DFT results

Within r2SCAN+rVV10, K6BaCl8 (space group Fm-3m) is found to have a DOS effective mass md* of the conduction band of 0.46 m0, an effective conduction band density of states (300 K) of 7.7e+18 cm^-3, an E_CB2 − E_CB1 of 0.52 eV, an effective hole mass of 9.6 m0, a hole density-of-states effective mass of 23 m0 and a hole effective density of states (Nv) at 300 K of 2.7e+21 cm^-3.

Within r2SCAN+rVV10, C12H30Cl2N2NiO6 (space group P-1) is found to have a DOS effective mass md* of the conduction band of 14 m0, an effective conduction band density of states (300 K) of 1.3e+21 cm^-3, a separation between the lowest conduction band and the next one of the same spin of 0.21 eV, an opposite-spin CB edge relative to the overall CB minimum of 2.00 eV, an effective hole mass of 17 m0 and a hole density-of-states effective mass of 7.8 m0.

Within r2SCAN, sodium hexafluoroplatinate(IV) (space group P42/mnm) is found to have a DOS effective mass md* of the conduction band of 9.9 m0, an effective conduction band density of states (300 K) of 7.8e+20 cm^-3, an E_CB2 − E_CB1 of 0.00 eV, an effective hole mass of 14 m0, a hole density-of-states effective mass of 19 m0 and a hole effective density of states (Nv) at 300 K of 2e+21 cm^-3.

Within r2SCAN+rVV10, C24H30Fe4O14 (space group P-1) is found to have a DOS effective mass md* of the conduction band of 7.8 m0, an effective conduction band density of states (300 K) of 5.4e+20 cm^-3, a separation between the lowest conduction band and the next one of the same spin of 0.21 eV, an effective hole mass of 29 m0, a hole density-of-states effective mass of 11 m0 and a hole effective density of states (Nv) at 300 K of 9.3e+20 cm^-3.

Within r2SCAN, CsCr5S8 (space group C2/m) is found to have a DOS effective mass md* of the conduction band of 3.2 m0, an effective conduction band density of states (300 K) of 1.4e+20 cm^-3, a separation between the lowest conduction band and the next one of the same spin of 0.09 eV, an effective hole mass of 1.9 m0, a hole density-of-states effective mass of 4.2 m0 and a hole effective density of states (Nv) at 300 K of 2.2e+20 cm^-3.

TlPbScCl6 (space group P-31c) was studied in r2SCAN+rVV10, where its DOS effective mass md* of the conduction band equals 15 m0, its effective conduction band density of states (300 K) equals 1.4e+21 cm^-3, its E_CB2 − E_CB1 equals 0.00 eV, its effective hole mass equals 1.5 m0, its hole density-of-states effective mass equals 1.6 m0 and its hole effective density of states (Nv) at 300 K equals 5e+19 cm^-3.

KNaY2Cl8 (space group P2/m) was studied in r2SCAN+rVV10, where its DOS effective mass md* of the conduction band equals 3.9 m0, its effective conduction band density of states (300 K) equals 1.9e+20 cm^-3, its E_CB2 − E_CB1 equals 0.53 eV, its effective hole mass equals 13 m0, its hole density-of-states effective mass equals 17 m0 and its hole effective density of states (Nv) at 300 K equals 1.8e+21 cm^-3.

C9H11NO6S (space group P-1) was studied in r2SCAN+rVV10, where its DOS effective mass md* of the conduction band equals 12 m0, its effective conduction band density of states (300 K) equals 1.1e+21 cm^-3, its E_CB2 − E_CB1 equals 0.17 eV, its effective hole mass equals 16 m0, its hole density-of-states effective mass equals 13 m0 and its hole effective density of states (Nv) at 300 K equals 1.2e+21 cm^-3.

C2H6MnO6S (space group Fddd) was studied in r2SCAN+U+rVV10, where its DOS effective mass md* of the conduction band equals 2.8 m0, its effective conduction band density of states (300 K) equals 1.2e+20 cm^-3, its separation between the lowest conduction band and the next one of the same spin equals 0.06 eV, its effective hole mass equals 23 m0, its hole density-of-states effective mass equals 16 m0 and its hole effective density of states (Nv) at 300 K equals 1.6e+21 cm^-3.

Na3TbTm2Te6 (space group C2/m) was studied in r2SCAN+rVV10, where its DOS effective mass md* of the conduction band equals 1.3 m0, its effective conduction band density of states (300 K) equals 3.7e+19 cm^-3, its E_CB2 − E_CB1 equals 0.31 eV, its effective hole mass equals 0.50 m0, its hole density-of-states effective mass equals 1.0 m0 and its hole effective density of states (Nv) at 300 K equals 2.7e+19 cm^-3.

V2Te2O9 (space group Fdd2) was studied in r2SCAN, where its DOS effective mass md* of the conduction band equals 9.9 m0, its effective conduction band density of states (300 K) equals 7.8e+20 cm^-3, its E_CB2 − E_CB1 equals 0.02 eV, its effective hole mass equals 3.5 m0, its hole density-of-states effective mass equals 6.0 m0 and its hole effective density of states (Nv) at 300 K equals 3.7e+20 cm^-3.

Cs2SiSeS2 (space group C2/m) was studied in r2SCAN+rVV10, where its DOS effective mass md* of the conduction band equals 1.7 m0, its effective conduction band density of states (300 K) equals 5.5e+19 cm^-3, its E_CB2 − E_CB1 equals 0.33 eV, its effective hole mass equals 3.4 m0, its hole density-of-states effective mass equals 3.4 m0 and its hole effective density of states (Nv) at 300 K equals 1.6e+20 cm^-3.

NaGa(SO4)2 (space group C2/m) was studied in r2SCAN, where its DOS effective mass md* of the conduction band equals 0.72 m0, its effective conduction band density of states (300 K) equals 1.5e+19 cm^-3, its E_CB2 − E_CB1 equals 2.34 eV, its effective hole mass equals 2.2 m0, its hole density-of-states effective mass equals 2.9 m0 and its hole effective density of states (Nv) at 300 K equals 1.2e+20 cm^-3.

Within r2SCAN, Li2HfTiPt2Ga2 (space group P-4m2) is found to have a DOS effective mass md* of the conduction band of 1.4 m0, an effective conduction band density of states (300 K) of 4.1e+19 cm^-3, an E_CB2 − E_CB1 of 0.01 eV, an effective hole mass of 0.96 m0, a hole density-of-states effective mass of 5.9 m0 and a hole effective density of states (Nv) at 300 K of 3.6e+20 cm^-3.

PaPdGeH (space group P3m1) was studied in r2SCAN, where its DOS effective mass md* of the conduction band equals 12 m0, its effective conduction band density of states (300 K) equals 1.1e+21 cm^-3, its E_CB2 − E_CB1 equals 0.14 eV, its effective hole mass equals 1.1 m0, its hole density-of-states effective mass equals 4.1 m0 and its hole effective density of states (Nv) at 300 K equals 2.1e+20 cm^-3.

Fe2AuBr8 (space group C2/m) was studied in r2SCAN+U+rVV10, where its DOS effective mass md* of the conduction band equals 4.6 m0, its effective conduction band density of states (300 K) equals 2.5e+20 cm^-3, its separation between the lowest conduction band and the next one of the same spin equals 0.89 eV, its effective hole mass equals 6.3 m0, its hole density-of-states effective mass equals 7.2 m0 and its hole effective density of states (Nv) at 300 K equals 4.8e+20 cm^-3.

Within r2SCAN+rVV10, KAgThS3 (space group Cmcm) is found to have a DOS effective mass md* of the conduction band of 1.5 m0, an effective conduction band density of states (300 K) of 4.5e+19 cm^-3, an E_CB2 − E_CB1 of 0.00 eV, an effective hole mass of 2.5 m0, a hole density-of-states effective mass of 4.4 m0 and a hole effective density of states (Nv) at 300 K of 2.3e+20 cm^-3.

BaMnVF7 (space group C2/c) was studied in r2SCAN+U, where its DOS effective mass md* of the conduction band equals 25 m0, its effective conduction band density of states (300 K) equals 3.1e+21 cm^-3, its separation between the lowest conduction band and the next one of the same spin equals 0.00 eV, its opposite-spin CB edge relative to the overall CB minimum equals 1.26 eV, its effective hole mass equals 32 m0 and its hole density-of-states effective mass equals 11 m0.

Ba3Al2Bi4 (space group C2/c) was studied in r2SCAN+rVV10, where its DOS effective mass md* of the conduction band equals 0.91 m0, its effective conduction band density of states (300 K) equals 2.2e+19 cm^-3, its E_CB2 − E_CB1 equals 0.16 eV, its effective hole mass equals 0.24 m0, its hole density-of-states effective mass equals 0.41 m0 and its hole effective density of states (Nv) at 300 K equals 6.5e+18 cm^-3.

Within r2SCAN, Th2TiN4 (space group Cmce) is found to have a DOS effective mass md* of the conduction band of 0.62 m0, an effective conduction band density of states (300 K) of 1.2e+19 cm^-3, an E_CB2 − E_CB1 of 0.51 eV, an effective hole mass of 0.34 m0, a hole density-of-states effective mass of 0.99 m0 and a hole effective density of states (Nv) at 300 K of 2.5e+19 cm^-3.

Within r2SCAN, K2BaSb2O7 (space group I4/mmm) is found to have a DOS effective mass md* of the conduction band of 0.43 m0, an effective conduction band density of states (300 K) of 7.2e+18 cm^-3, an E_CB2 − E_CB1 of 2.47 eV, an effective hole mass of 3.8 m0, a hole density-of-states effective mass of 4.6 m0 and a hole effective density of states (Nv) at 300 K of 2.5e+20 cm^-3.

Within r2SCAN+rVV10, CsHg2InCl4 (space group P1) is found to have a DOS effective mass md* of the conduction band of 2.2 m0, an effective conduction band density of states (300 K) of 7.9e+19 cm^-3, an E_CB2 − E_CB1 of 0.87 eV, an effective hole mass of 1.2 m0, a hole density-of-states effective mass of 1.8 m0 and a hole effective density of states (Nv) at 300 K of 5.9e+19 cm^-3.

Within r2SCAN+rVV10, C6H8Br2O2S (space group P-1) is found to have a DOS effective mass md* of the conduction band of 3.9 m0, an effective conduction band density of states (300 K) of 1.9e+20 cm^-3, an E_CB2 − E_CB1 of 0.00 eV, an effective hole mass of 1.9 m0, a hole density-of-states effective mass of 4.2 m0 and a hole effective density of states (Nv) at 300 K of 2.2e+20 cm^-3.

Within r2SCAN+rVV10, Ba2SrAl2P4 (space group C2/m) is found to have a DOS effective mass md* of the conduction band of 0.49 m0, an effective conduction band density of states (300 K) of 8.7e+18 cm^-3, an E_CB2 − E_CB1 of 1.06 eV, an effective hole mass of 0.70 m0, a hole density-of-states effective mass of 1.2 m0 and a hole effective density of states (Nv) at 300 K of 3.3e+19 cm^-3.